DFT results

With HSE06@PBE, we obtain for a (001) slab of BaLa₂HfO₆ (about 9 Å thick (on the ordered crystal's own axes)) an ionization energy of 5.1 eV.
Calculations on the (11-20) surface of In2Al3P4As in R3m (6.0 Å film) with PBEsol yield an ionization energy of 5.5 eV.
When Al2O3 (α, R-3c) is measured, the formation enthalpy is -400.4 kcal/mol (298.16 K). With MACE-MPA-0 (machine-learned potential), we obtain for Al2O3 in R-3 a formation energy of -3.1 eV per atom.
Calculations on As substituting for In (site 2 of 2) in AuSn2In2 in C222 (8.33% As) with r²SCAN yield a lattice constant a of 6.526 Å, a lattice constant b of 11.79 Å, a lattice constant c of 6.455 Å, a mean distance from the doped site to its 4 nearest neighbours of 2.796 Å and a change in volume per atom of -0.886 %.
With PBE, we obtain for the (101̄1) surface of akimotoite (magnesium metasilicate) in R3̄ (15.6 Å film) an electron affinity of 2.0 eV.
With PBE, we obtain for a silicon substitutional on phosphorus in wurtzite boron phosphide (1 in 18) a substitution energy of 1.6 eV.
Calculations on a neutral H interstitial in goethite (HFeO2) in Pnma (32-atom cell) with PBE (remark: doubtful: the moment doesn't fit the electron count, so bands are partly filled on this k-mesh) yield a net spin moment of the cell of 0.685 μB and a largest spin moment on one atom of 3.763 μB.
With PET-OMAD-S (machine-learned potential), we obtain for an aluminum substitutional on germanium in rhombohedral perovskite cesium germanium bromide (1 in 7) a substitution energy of -1.0 eV.
With LDA, we obtain for the CoPd (100) surface in Pmmn (6.6 Å film) (remark: doubtful: it includes the strain energy of another functional's geometry) a surface energy of 2.6 J/m².
As measured, Ge3N4 (P63/m) has a bulk modulus of 218 GPa (β). Calculations on β-germanium nitride in P6₃/m with PBEsol yield a bulk modulus of 187 GPa.
With PBEsol, we obtain for an oxygen substitutional on nitrogen in Zr₂CN in Pmmm (under +3% of biaxial strain in the (100) plane ({110} on the underlying cubic axes), 1 in 8) a lattice constant a of 3.210 Å, a lattice constant b of 3.358 Å, a lattice constant c of 4.751 Å, a mean distance from the doped site to its 6 nearest neighbours of 2.412 Å and a change in volume per atom of -0.074 %.
Calculations on a (010) film of BaSnS2 (about 12 Å thick, with Pb for the outermost Ba) with HSE06@PBE yield an electron affinity of 2.9 eV.